Calculated properties

Formula  Symmetry  Method  Remark  Heat of formation [eV per atom]  experimental value
Ca2MgAg4Zn3  P-4m2  HSE06 hybrid DFT  -  -0.19  -
Sr2Pd3CuBi4  No. 115  mBEEF  -  -0.64  -
HfTe3  No. 129  MACE-MPA-0 (machine-learned potential)  -  -0.29  -
LaAgZn2  No. 225  PET-OMat-S (machine-learned potential)  -  -0.27  -
K5AuO2Se  No. 123  SCAN  doubtful: it includes the strain energy of another functional's geometry  -1.27  -
Sc6Se5  No. 12  PET-MAD-S 1.6 (machine-learned potential)  -  -1.64  -
TaNbWMo  No. 44  DFT (PBEsol)  -  -0.12  -
Cu5Si  No. 12  PET-MAD-S 1.6 (machine-learned potential)  -  -0.04  -
MnAs2Se2  No. 164  rev-vdW-DF2  -  -0.08  -
Ti2VSi2  P4/mbm  PET-OMAD-S (machine-learned potential)  -  -0.78  -
Rh5Pt  No. 65  r²SCAN+rVV10  -  -0.02  -
Mg3CdO4  No. 166  SevenNet-0 (machine-learned potential)  -  -2.27  -
LaSrZn2Sn2  No. 164  PET-OMat-S (machine-learned potential)  -  -0.59  -
ZrNbGe  No. 129  r2SCAN meta-GGA  -  -0.77  -
SnSiN2  No. 187  PET-MAD-S 1.6 (machine-learned potential)  doubtful: it includes the strain energy of another functional's geometry  0.53  -
Co2Cu  No. 164  DFT (PBEsol)  -  0.07  -
Zn4As  No. 221  HSE06 hybrid DFT  doubtful: it includes the strain energy of another functional's geometry  0.46  -
Hf3ZrO8  No. 8  DFT (PBEsol)  -  -3.57  -
ZnAg7  No. 225  SevenNet-0 (machine-learned potential)  -  -0.02  -
Co4N3  I4/mmm  DFT (PBEsol)  doubtful  0.12  -
CdTiO3  No. 62  r2SCAN meta-GGA  -  -2.55  CdTiO3 (phase not stated): formation enthalpy = -1231.8 kJ/mol (298 K)
MgAl2Se4  Ama2  MACE-MPA-0 (machine-learned potential)  -  -0.96  -
Pb2AlTaO6  No. 123  rMS-RPBEl  -  -2.00  -
PdGeS4  No. 10  r²SCAN+D3(BJ)  -  -0.37  -
Sc2InO  No. 166  MACE-MPA-0 (machine-learned potential)  -  -1.71  -
Ti2CrN  R3m  RPA@PBEsol  doubtful: it includes the strain energy of another functional's geometry  -0.72  -
Al6N3As2Sb  No. 8  DFT (PBEsol)  -  -0.57  -
CoNiV2Sb4  P-31m  DFT (PBEsol)  -  -0.09  -
FeCo2Rh  No. 119  DFT (PBEsol)  -  0.06  -
Pb4GeSi7  P3m1  PET-OMat-S (machine-learned potential)  -  0.31  -
Mn3Pt  No. 194  DFT-LDA  -  -0.25  -
Ti2Mg5  No. 166  MACE-MPA-0 (machine-learned potential)  -  0.05  -